DFT results

compound & space group & system & measured & method & remark & result \\
\hline
CsIn4I5 & R-3m & - & - & GGA-PBEsol & without LO-TO splitting & highest-frequency Γ mode without LO–TO splitting 95 1/cm \\
HfGa2-type TiAl$_2$ & - & (100)-plane biaxial strain: -2.4% & - & r²SCAN & - & electronic DOS in a window of about ±0.4 eV centered on the Fermi energy 0.402 states/eV per atom; energy relative to the unstrained structure 14.97 meV/atom; average in-plane normal stress (+ tensile, − compressive) -6.437 GPa \\
rhombohedral Be$_2$Mg$_5$S$_4$Se$_3$ & #160 & - & - & mBJ & - & theoretical energy gap 4.02 eV \\
chalcopyrite silver aluminium diselenide & #122 & uniaxial strain ε = +1.6% along [110] & - & PET-OMat-S (machine-learned potential) & - & energy relative to the unstrained structure 0.963 meV/atom; applied uniaxial stress (σ > 0 for tension) 0.792 GPa \\
tetragonal PtPd$_3$Fe$_4$ & #139 & (110)-layered antiferromagnetic order & - & r²SCAN & doubtful: it includes the strain energy of another functional's geometry & ΔE relative to the FM-initialized calculation 105.4 meV per Fe atom \\
Rb2CaMgSb2 & P-4m2 & on the lattice of Rb2CaMgBi2 & - & GGA-PBEsol & - & electron effective mass m* 0.15 mₑ \\
ZnIn2GeO6 & P4/mmm & - & - & MACE-MPA-0 (machine-learned potential) & - & lowest optical phonon frequency at Γ (imaginary shown as negative) -289.6 1/cm \\
monoclinic lanthanum tungsten nitride (LaWN$_3$) & #12 & - & - & MS-PBEl & doubtful: it includes the strain energy of another functional's geometry & E$_f$ -0.79 eV per atom \\
CaAgBi2 & P4/nmm & - & - & GGA-PBEsol & - & E$_f$ -0.43 eV per atom \\
orthorhombic NaCuSe & #67 & (001)-plane biaxial strain: +1% & - & MACE-MPA-0 (machine-learned potential) & doubtful: it relaxed to a cell whose proportions differ from the given one's by over 8% & energy relative to the unstrained structure 0.215 meV/atom; average in-plane normal stress (+ tensile, − compressive) 0.141 GPa \\
CdSiP2 & I-42d & - & smallest direct gap = 2.75 eV (chalcopyrite, 300 K, A, B, C transitions unresolved, electroreflectance) & evGW0@PBEsol & - & theoretical lowest direct band-gap energy E$_{dir}$ 1.894 eV \\
monoclinic NbSn$_2$S$_6$ & #12 & +3% [001] uniaxial strain, lateral dimensions fixed & - & SOGGA & - & electronic DOS in a window of about ±0.2 eV centered on the Fermi energy 0.211 states/eV per atom \\